Computed values

Ca₃F₈Zn [Cmmm] by GGA-PBEsol => distance from Ca to its farthest first-shell neighbor 2.281 angstrom
B₂CaLi₄O₆ [Pnnm], +3% equibiaxial strain in (100) by GGA-PBE => distance from Ca to its farthest first-shell neighbor 2.453 angstrom, ε_zz (z normal to the (100) plane) -2.044 %
orthorhombic dicalcium silicide, uniaxially strained by -2% along [010] by GGA-PBEsol => distance from Ca to its farthest first-shell neighbor 3.185 angstrom, avg. transverse strain ε_T 0.743 %
CaCl2-type calcium dibromide, -1.2% equibiaxial strain in (100) by GGA-PBEsol => distance from Ca to its farthest first-shell neighbor 2.888 angstrom, ε_zz (z normal to the (100) plane) 1.380 %
As₂Ba₂Ca [Cmc2₁] by GGA-PBEsol => distance from Ca to its farthest first-shell neighbor 2.985 angstrom
Ca₂F₂O [Cmmm] by r²SCAN => distance from Ca to its farthest first-shell neighbor 2.444 angstrom
orthorhombic calcium titanium trioxide [Pnma], uniaxially strained by +1% along [001] by GGA-PBEsol => distance from Ca to its farthest first-shell neighbor 2.667 angstrom, avg. transverse strain ε_T -0.272 %
CaZn2 [Imma], at 1 GPa by GGA-PBEsol => distance from Ca to its farthest first-shell neighbor 3.680 angstrom, volumetric strain -1.844 %
CaS3 [Pmm2], at 2 GPa by GGA-PBEsol (remark: doubtful: the k-mesh, or the interpolation on it, may be too coarse) => distance from Ca to its farthest first-shell neighbor 2.851 angstrom
CaMoO₃ [Cmcm], -4.5% equibiaxial strain in (001) by GGA-PBEsol => distance from Ca to its farthest first-shell neighbor 2.514 angstrom, ε_zz (z normal to the (001) plane) 2.206 %
AsCaISr [Pmm2], +0.5% equibiaxial strain in (001) by r²SCAN => distance from Ca to its farthest first-shell neighbor 2.797 angstrom
CaZrPd4P4 [C2/m], +1% biaxial strain in the (100) plane by r²SCAN => distance from Ca to its farthest first-shell neighbor 3.203 angstrom, ε_zz (z normal to the (100) plane) -1.115 %
CaF₄Mg [Cmmm] by GGA-PBE => distance from Ca to its farthest first-shell neighbor 2.286 angstrom